Compound & Space group & Functional & Density of states effective mass of holes [m_e] & Effective density of states in the valence band at room temperature [cm⁻³] & Energy separation between the two highest valence bands [eV] \\
\hline
monoclinic AgIrI$_4$ & C2/m & r2SCAN+rVV10 & 0.86 & 2e+19 & 0.47 \\
monoclinic RbC$_4$O$_3$SF$_9$ & P2$_1$/c & r2SCAN+rVV10 & 4.4 & 2.3e+20 & 0.00 \\
triclinic C$_{20}$H$_{24}$Cd$_2$Cl$_4$N$_2$O$_4$ & P$\bar{1}$ & r2SCAN+rVV10 & 5.8 & 3.5e+20 & 0.91 \\
SrPbBr4 & P2/m & r2SCAN+rVV10 & 2.2 & 8.3e+19 & 0.67 \\
Sn2Se3S & Pmn21 & r2SCAN+rVV10 & 2.9 & 1.2e+20 & 0.00 \\
orthorhombic NaH$_4$I & Immm & r2SCAN+rVV10 & 5.4 & 3.1e+20 & 0.31 \\
monoclinic In$_2$Se$_5$ & Cc & r2SCAN+rVV10 & 2.6 & 1.1e+20 & 0.00 \\
Ga2Te3 & P21/c & r2SCAN+rVV10 & 1.2 & 3.2e+19 & 0.00 \\
orthorhombic Bi$_2$O$_2$(TeO$_3$) & Aem2 & r2SCAN+rVV10 & 1.8 & 6.2e+19 & 0.22 \\
monoclinic Lu(IO$_3$)$_3$ & P2$_1$/c & DFT-r2SCAN & 11 & 9e+20 & 0.00 \\
TlNbH2Cl8 & P-1 & r2SCAN+rVV10 & 5.0 & 2.8e+20 & 0.21 \\
triclinic As$_2$OS$_2$ & P1 & r2SCAN+rVV10 & 0.89 & 2.1e+19 & 0.45 \\